{"formula": "Al diffusion along the Σ5 (001) twist grain boundary in bcc Mo", "xc": "RPBE", "remark": "the same calculation in r2SCAN missed its lab check", "[310] diffusion activation energy, migration plus any defect formation [eV]": 2.45, "[-130] diffusion activation energy, migration plus any defect formation [eV]": 2.45, "change in diffusion activation energy from bulk to boundary (direction of lowest activation energy) [eV]": -1.53, "activation energy in the easiest direction minus the bulk value, plus the segregation energy [eV]": -1.77}
{"formula": "single adsorbed tungsten atom on (111)-oriented platinum strained 1.5% in biaxial tension", "xc": "PBEsol", "remark": "the same calculation in r2SCAN+rVV10 missed its lab check on metal adatoms", "atomic adsorption energy with respect to the isolated atom (negative means binding) [eV]": -7.446}
{"formula": "gaseous MnCl2", "case": "name: manganese dichloride", "xc": "binary-encounter-Bethe (BEB) theory on G0W0 levels//ωB97X-D3(BJ)", "remark": "not checked against measurements", "total electron impact ionisation cross-section at 12 eV [Å²]": 0.0878, "total electron impact ionisation cross-section at 15 eV [Å²]": 1.59, "total electron impact ionisation cross-section at 20 eV [Å²]": 4.09, "total electron impact ionisation cross-section at 30 eV [Å²]": 7.25, "total electron impact ionisation cross-section at 50 eV [Å²]": 9.72, "total electron impact ionisation cross-section at 70 eV [Å²]": 10.2}
{"formula": "cubic GaP", "case": "P_i defect, charge 0, Cs symmetry, local vibrational mode: the highest of 3 found about its light atoms, mainly a stretch of P-P", "xc": "r²SCAN", "mode kinetic energy fraction on the defect P": 0.51, "fractional contribution to the mode kinetic energy from one P neighbor 2.10 Å from the defect's P": 0.45, "squared amplitude of the normalized mass-weighted eigenvector on a Ga atom 2.22 Å from the defect P": 0.02, "angle of the mode eigenvector to a ⟨111⟩ axis at the defect's phosphorus atom [°]": 17}
{"formula": "W2C", "sg": "P-31m", "case": "Sb diffusing by the vacancy mechanism, substitutional on the W site, paired with V_W", "xc": "optB86b-vdW on r2SCAN geometries", "remark": "the same calculation in r2SCAN missed its lab check", "E_a for diffusion at constant c_v [eV]": 1.91}
{"formula": "uncovered (110) surface of TiO2 with the rutile structure", "case": "ordered monolayer of the thiol C2H6S (R-SH → RS* + H*, R = ethyl, H* on a surface anion), 2-molecule cell, 3.49 molecules/nm²", "xc": "optB88-vdW on rev-vdW-DF2 geometries", "remark": "not checked against measurements; sensitive to the slab's thickness; protons moved, so the layer isn't quite the equation's product", "per-molecule reaction energy ΔE_r (from the uncoated surface and gaseous reactant, ΔE_r < 0 favorable) [eV]": -1.15}
{"formula": "TiSi2", "sg": "Fddd", "case": "cobalt atoms randomly occupying titanium lattice sites, 11.9 defects per 100 lattice sites, i.e. 36% of the Ti sublattice", "xc": "LDA on PBEsol geometries", "electronic density of states at the Fermi energy, N(E_F) [states/(eV atom)]": 0.40}
{"formula": "dissociation of adsorbed CH3CH2I into adsorbed CH3CHI and H on CH2CHCH2-precovered Ir(111) (2.9 CH2CHCH2 per nm²)", "case": "surface cell area 1.03 nm²", "xc": "optB88-vdW//rev-vdW-DF2", "remark": "the same calculation in rev-vdW-DF2 missed its lab check on clean surfaces' barriers; the layer rearranges into a higher form than its reference, and a lower one may exist; any barrier to entering the layer is left out", "apparent activation barrier, referenced to the gas-phase reactant [eV]": 0.31}
{"formula": "second transition state in the aqueous cleavage of the Si-O bond of Si-OH at a corner of the cage Si4O6, whose other corners bear H (a cluster model of SiO2) by OH⁻", "case": "3 further explicit waters, etchant at 1 mol/L, associative path; at this point: Si-O forms and 2 H transfers", "xc": "ωB97M-V/SMD//B3LYP-D4", "Wiberg index of the scissile Si–O bond to the leaving group": 0.47, "IAO atomic charge at the Si centre [e]": 1.79, "IAO atomic charge on the departing O atom [e]": -0.80, "WBI of the forming Si–O bond": 0.42}
{"formula": "1st intermediate of aq. In-P cleavage by HF (In(OH)2(H2O)-PH2, cluster model for InP)", "case": "4 further explicit waters, etchant at 1 mol/L, a path on which the metal first binds the new group; at this point: with the bond whole and no new group other than water on the metal", "xc": "B3LYP-D4/C-PCM", "In(central)–P(leaving) bond length [angstrom]": 2.727}
{"formula": "hydroxylated (-111) surface of monoclinic HfO2, bearing 2.3 terminal and 2.3 bridging OH groups per square nanometre", "case": "reaction O-H* + CoCp(CO)2 → O-Co(CO)2* + CpH (first ligand exchange), 1.31 nm² surface cell", "xc": "transition-state theory on rev-vdW-DF2//r2SCAN+rVV10", "remark": "r2SCAN+rVV10 missed its lab check on barriers; a spin crossing wasn't calculated; its electronic state is in doubt; the barrier may be largely the molecule's release from another site", "base-10 logarithm of the rate constant (s⁻¹) at 100 °C, with the adsorbed state as the initial state": -7.8, "base-10 logarithm of the rate constant (s⁻¹) at 200 °C, with the adsorbed state as the initial state": -3.3, "base-10 logarithm of the rate constant (s⁻¹) at 300 °C, with the adsorbed state as the initial state": -0.4, "base-10 logarithm of the rate constant (s⁻¹) at 400 °C, with the adsorbed state as the initial state": 1.7}
{"formula": "amorphous SiO2 slab bearing 4.1 OH per square nanometer of surface", "case": "band of the antisymmetric C-H stretch of CH3 bonded to C (2 modes per cell) at the reacting site after the step (O)2Hf(NEtMe)2* + H2O → (O)2Hf(NEtMe)(OH)* + HNEtMe (earlier: Hf(NEtMe)4 binds at O-H and loses NEtMe as HNEtMe, then the grafted group loses NEtMe as HNEtMe to another O-H), cell area 1.5 nm²", "xc": "PBEsol", "remark": "such values missed their lab check in r2SCAN+rVV10; one small patch, and a learned potential made the glass; the product may have lower forms", "intensity-weighted mean harmonic frequency [cm-1]": 3032}
{"formula": "single Pd adatom on β-Si3N4(10-10) with 4.5 NH2 and 4.5 NH per nm²", "case": "no chemical reaction with the support", "xc": "PBEsol", "remark": "the same calculation in r2SCAN+rVV10 missed its lab check; may include a change of the surface itself", "E_b = E_slab + E_atom − E_slab+atom [eV]": 2.08}
{"formula": "N2H4 adsorbed on Ru(10-15) precovered with 8.9 NH per nm²", "case": "1.35 nm² cell", "xc": "rev-vdW-DF2", "Bader net charge Q_ads [e]": 0.08, "adsorbate-induced work function change [eV]": -0.28, "harmonic ν_max of the adsorbate [cm-1]": 3356}
{"formula": "the reaction ZrBr4* + AlH2* → AlH2Br* + ZrBr3* on Al-terminated D023-ZrAl3(110)", "xc": "harmonic transition-state theory on r2SCAN+rVV10//rev-vdW-DF2", "remark": "the same calculation in rev-vdW-DF2 missed its lab check on barriers", "log10 k_fwd (s⁻¹ per site, unit coverages) at 200 °C": 7.7, "log10 k_fwd (s⁻¹ per site, unit coverages) at 300 °C": 8.5, "log10 k_fwd (s⁻¹ per site, unit coverages) at 400 °C": 9.0, "log10 k_b (s⁻¹ per site, unit coverages) at 300 °C": 10.7}
{"formula": "diamond cubic Si", "sg": "Fd-3m", "case": "Sn_Si–Cr_i complex, charge +1, spin 5/2, about C2v symmetry, nucleus: Si with 4 Si at 2.33 to 2.42 Å and 1 Cr at 2.48 Å, 2.48 Å from the atom with the most spin, mean of 2 alike", "xc": "HSE06", "remark": "the isotropic part lacks core polarization", "isotropic hyperfine interaction with the ²⁹Si nucleus [MHz]": 7.91, "²⁹Si anisotropic HFCC A_aniso (A∥ = A_iso + 2A_aniso) [MHz]": 0.65}
{"formula": "CH2N on Al/Ru-terminated RuAl(110)", "xc": "optB88-vdW//rev-vdW-DF2", "remark": "the same calculation in rev-vdW-DF2 missed its lab check", "ΔE_form with CH4, NH3 and H2 gases as the energy reference [eV]": 0.53}
{"formula": "orthorhombic Sb2Se3", "case": "Sn_Se defect, 4c Wyckoff site, 3 Sb neighbors, mean distance 2.87 Å", "xc": "DD-RSH-CAM", "remark": "a further charge may be stable", "most positive stable charge state [e]": 4}
{"formula": "diffusion of Si in bulk bcc W", "xc": "PBEsol", "remark": "the same calculation in r2SCAN missed its lab check", "ΔE_sub of Si relative to the most stable Si state there [eV]": 0.00, "ΔE(Si_W–V_W) vs. the lowest-energy Si configuration there [eV]": 3.13}
{"formula": "amorphous In-Ga-Zn-O (In:Ga:Zn = 10:1:1)", "case": "O atom (bonded to 3 In and 1 Zn; 2.81 Å from the defect) at an O vacancy holding one H (charge +1; as H on metal; the missing O was bonded to 3 In and 1 Ga; nearest metals Ga at 1.8 Å, In at 2.2 Å, In at 2.5 Å, In at 2.8 Å and In at 3.6 Å)", "xc": "r²SCAN", "remark": "not checked against measurements; a learned potential made the glass; the structure isn't a minimum in HSE06; without the cell's charged background, about 0.2 eV higher per unit of positive charge; with the core hole its sign may differ", "ΔE_B(O 1s, initial state) with respect to the pristine-film O average [eV]": 0.67, "change in the atom's initial-state O 1s binding energy on introducing the defect [eV]": -0.11}
{"formula": "amorphous indium gallium zinc oxide (In:Ga:Zn = 1:1:2 in atomic ratio) with interstitial chlorine", "case": "site where it sits as a chloride ion in charge state -1, Cl bonded to two Zn atoms at 2.34 and 2.38 Å, E_F at the CBM, relative to ½Cl2", "xc": "HSE06", "remark": "a learned potential made the glass; not checked against measurements; one site in one model", "defect formation energy, q = -1 [eV]": -1.66}
{"formula": "freestanding monolayer h-BN", "case": "one impact of a neutral 25 eV Ar atom, incident along the normal, on a line that passes 0.71 Å from B at the top and 0.73 Å from N at the top, slab at 0 K, at the moment of the greatest force on the projectile", "xc": "r²SCAN", "remark": "not checked against measurements; one trajectory, not a mean", "potential energy change ΔE_pot from the resting slab and far-off projectile [eV]": 11.91}
{"formula": "the reaction SiH2F* → SiHF* + H* on Si-terminated HfSi(210) (axes b < c < a)", "xc": "harmonic transition-state theory on r2SCAN+rVV10//rev-vdW-DF2", "remark": "the same calculation in rev-vdW-DF2 missed its lab check on barriers", "log10 of the forward rate constant in s⁻¹ at 200 °C": 10.5, "log10 of the forward rate constant in s⁻¹ at 300 °C": 11.0, "log10 of the forward rate constant in s⁻¹ at 400 °C": 11.3, "log10 k_b (s⁻¹ per site, unit coverages) at 300 °C": 12.1}
{"formula": "the gas-phase abstraction Ga(CH3)3 + O → Ga(CH2)(CH3)2 + OH", "xc": "CCSD(T)//ωB97X-D3(BJ)", "remark": "the same calculation in ωB97M-V missed its lab check on activation energies; the saddle lies below the separated products; its basis overbinds saddles with such heavy atoms, so the barrier is probably too low", "TS enthalpy relative to isolated reactants (triplet surface, T = 298 K) [kJ/mol]": -49.5}
{"formula": "a Ga vacancy with added H near the interface of Al2O3 on GaN(0001)", "case": "3.4 Å into the GaN from interface 1, the Ga face, (0001), of GaN against Al2O3", "xc": "TASK", "remark": "one site in one model; a metastable level in HSE06; the same calculation in HSE06 missed its lab check", "+1/0 CTL relative to the GaN VBM [eV]": 0.00, "0/-1 CTL relative to the GaN VBM [eV]": 0.82}
{"formula": "TaSi2", "sg": "P6222", "case": "Re migration by the vacancy mechanism, on Ta's site, paired with a vacancy of Ta", "xc": "PBEsol on r2SCAN geometries", "remark": "the same calculation in r2SCAN missed its lab check; an upper bound", "E_a for diffusion at constant c_v [eV]": 5.49}
{"formula": "SiO2 layer on Si0.5Ge0.5(001) strained to match silicon in-plane", "case": "Si dangling bond (backed by two Si and one Ge, a centre of the Pb family) near the interface, 0.9 Å into the Si0.5Ge0.5 from interface 1, total charge 0, reaction: Si• + HCl → Si-Cl + H", "xc": "r2SCAN+rVV10", "remark": "one path at one site in one model; the released atom ends up bonded, not free; the products have a lower arrangement; not checked against measurements", "reaction energy ΔE_r (E_FS − E_IS) [eV]": -0.37}
{"formula": "Sc-doped polar orthorhombic HfO2 (Pca2₁) with Sc on 6.25% of cation sites and charge-compensating vacancies on 1.56% of O sites", "case": "ε_xx = ε_yy = +1% referred to the polar phase's (001) plane, this phase's own lowest-energy orientation, one SQS realization, Hf30Sc2O63", "xc": "PBEsol", "remark": "not checked against measurements", "ΔE relative to the polar Pca2_1 film [meV per formula unit]": -5.4}
{"formula": "amorphous In-Zn-O with In:Zn = 1:2", "case": "O atom (bonded to 2 In and 2 Zn; 3.63 Å from the defect) at an O vacancy (charge +2; the missing O was bonded to 2 In and 2 Zn; nearest metals Zn at 1.7 Å, In at 2.2 Å, In at 2.3 Å, Zn at 2.9 Å and Zn at 3.2 Å)", "xc": "r²SCAN", "remark": "such values missed their lab check; a learned potential made the glass; the sign means little, as η is near 1", "electric quadrupole coupling constant C_Q of the O-17 nucleus [MHz]": 1.90, "η_Q": 0.91}
{"formula": "HfZrO4", "sg": "Pc", "case": "La on Hf's site next to a vacancy of O, polar orthorhombic phase, Hf and Zr in alternate (001) planes, charge -2, spin 1/2, on the O site with 2 Hf and 1 Zr at a mean 2.11 Å, about C1 symmetry, nucleus: O with 2 Hf at 2.12 to 2.23 Å and 2 Zr at 2.17 to 2.19 Å, 2.19 Å from the atom with the most spin", "xc": "DD-PBE0 on HSE06 geometries", "Fermi contact hyperfine coupling a_iso of ¹⁷O [MHz]": -5.51, "¹⁷O anisotropic HFCC A_aniso (A∥ = A_iso + 2A_aniso) [MHz]": -4.44, "¹⁷O quadrupole coupling constant [MHz]": 1.01, "Voronoi spin population of the atom [electrons]": 0.057}
{"formula": "aqueous OH⁻ attack breaking the Si-O bond of SiH2(GeH3)-OH (SiGe cluster model)", "case": "associative pathway, 3 additional explicit waters, etchant concentration 1 mol/L", "xc": "r2SCAN-D4/SMD//B3LYP-D4", "remark": "this method missed its lab check", "activation free energy at 25 °C (largest rise from the reactants or any earlier minimum) [kJ/mol]": 54.1, "log₁₀(k_TST/s⁻¹) per bond (25 °C, [etchant] = 1 M)": 3.3}
{"formula": "reaction NiCp(NO)(g) + 4 N2O(g) → Ni(s) + 5 CO(g) + 5/2 H2(g) + 9/2 N2(g)", "xc": "CCSD(T) with measured sublimation enthalpies", "reaction enthalpy at 298 K [eV]": -10.94}